First-principles data

r2SCAN meta-GGA predicts that P-doped Σ9 (114)[1-10] symmetric tilt grain boundary of fcc Rh (one segregated atom for every 1.23 nm² of boundary) (remark: this method missed its lab check) has a segregation energy from a substitutional site in bulk Rh (negative if bound) (most stable site) of -0.96 eV.
r2SCAN meta-GGA predicts that copper at the coincidence-lattice interface of rhodium (111) with the titanium-terminated (111) face of TiN (area per solute 1.00 nm², supercell with 16:13 surface cells, rotation angle 13.9°, in-plane strains in TiN of -0.4% and -0.4%) (remark: not checked against measurements; an idealized interface, with no sites tried inside the TiN) has a segregation energy from a substitutional site in bulk Rh (negative if bound) (most stable site) of -0.20 eV.
r2SCAN meta-GGA gives P segregant at the Ta-terminated Rh(111)/WC-type TaN(0001) coincidence interface (area per solute 1.00 nm², supercell with 16:13 surface cells, rotation angle 13.9°, in-plane strains in TaN of 1.5% and 1.5%) (remark: not checked against measurements; an idealized interface, with no sites tried inside the TaN) a segregation energy from a substitutional site in bulk Rh (negative if bound) (most stable site) of -0.71 eV.
r2SCAN meta-GGA gives Si at the coincidence interface of Rh(111) with Al-terminated α-Al2O3(0001) (substituting on the most compressed Rh site, one solute atom per 0.75 nm², matched at 3:1 surface cells, rotated by 30°, Al2O3 strained by -2.2% and -2.2%) (remark: not checked against measurements; an idealized interface, with no sites tried inside the Al2O3; the cell's two interfaces act on each other across the thin layer; the host has moments that may be an artifact) a segregation energy from a substitutional site in bulk Rh (negative if bound) of -0.15 eV.
r2SCAN meta-GGA predicts that Al at the Rh(111)/β-Si<sub>3</sub>N<sub>4</sub>(0001) coincidence interface (substitution at the most compressed Rh site, coverage one solute per 1.56 nm², 25 and 3 surface cells matched, relative rotation 30°, Si<sub>3</sub>N<sub>4</sub> strained 2% and 2%) (remark: not checked against measurements; an idealized interface, with no sites tried inside the Si3N4) has a segregation energy from a substitutional site in bulk Rh (negative if bound) of 0.02 eV.
r2SCAN meta-GGA gives Si at the coincidence interface of Rh(111) with Si-terminated 3C-SiC(111) (substitution at the most compressed Rh site, coverage one solute per 0.75 nm², 4 and 3 surface cells matched, relative rotation 30°, SiC strained 0.7% and 0.7%) (remark: not checked against measurements; an idealized interface, with no sites tried inside the SiC) a segregation energy from a substitutional site in bulk Rh (negative if bound) of -0.07 eV.